Formula & Space group & Case & Theory & (0001) out-of-plane strain [%] \\
\hline
AlGa2LuS6 & R3 & (0001) in-plane biaxial strain of +3% & GGA-PBEsol & -2.518 \\
Fe2BiTiO6 & R3 & (0001) in-plane biaxial strain of +1% & GGA-PBEsol & -1.251 \\
HfW3Mo2N6 & P-3m1 & +1% biaxial strain in the (0001) plane & GGA-PBEsol & -0.599 \\
GaAlAsSb & R3m & -2% biaxial strain in the (0001) plane & GGA-PBE & 0.993 \\
ordered Ta0.5Nb0.5N & P-6m2 & (0001) in-plane biaxial strain of +3% & GGA-PBEsol & -1.634 \\
MoSeTe & P-6m2 & (0001) in-plane biaxial strain of -2.4% & rev-vdW-DF2 & 1.217 \\
hexagonal MnCoGe & P63/mmc & +1.6% biaxial strain in the (0001) plane & GGA-PBE & -0.813 \\
ordered Hg0.25Zn0.75S & P3m1 & (0001) in-plane biaxial strain of -0.75% & GGA-PBE & 0.474 \\
wurtzite boron nitride & - & (0001) in-plane biaxial strain of +2.4% & GGA-PBE & -0.272 \\
InAg4Mg3 & R-3m & (0001) in-plane biaxial strain of -0.5% & r²SCAN & 0.250 \\
ordered Ga0.5Al0.5P & R3m & (0001) in-plane biaxial strain of -4.5% & GGA-PBE & 1.721 \\
gray antimony (Sb) & - & (0001) in-plane biaxial strain of +2.4% & GGA-PBEsol & -2.511 \\
AlInZn3O6 & R3m & (0001) in-plane biaxial strain of +2% & GGA-PBE & -1.645 \\
PbMo6S8 & R-3 & (0001) in-plane biaxial strain of -3% & GGA-PBEsol & 1.777 \\
Si2CGe & P3m1 & (0001) in-plane biaxial strain of +1.5% & GGA-PBE & -0.513 \\
ordered In0.75Ga0.25Se0.75S0.25 & P3m1 & (0001) in-plane biaxial strain of +0.75% & PBE+D3(BJ) & -0.466 \\
V3TiO6 & R3 & (0001) in-plane biaxial strain of +1% & GGA-PBEsol & -0.974 \\
Ti5Sn3 & P63/mcm & +2.4% biaxial strain in the (0001) plane & GGA-PBE & -1.002 \\
BAlNP & R3m & (0001) in-plane biaxial strain of -1% & GGA-PBEsol & 0.306 \\
rhombohedral graphite (carbon) & - & (0001) in-plane biaxial strain of +2% & r2SCAN+rVV10 & 0.472 \\
ordered GaAs0.75Sb0.25 & R3m & (0001) in-plane biaxial strain of -2.4% & r²SCAN & 1.034 \\
ordered In0.5Al0.5N & P3m1 & (0001) in-plane biaxial strain of +4.5% & GGA-PBEsol & -3.308 \\
Pt5Ba & P6/mmm & (0001) in-plane biaxial strain of +1.5% & r²SCAN & -1.203 \\
TiSi6C7 & R3m & (0001) in-plane biaxial strain of +1.5% & GGA-PBEsol & -0.444 \\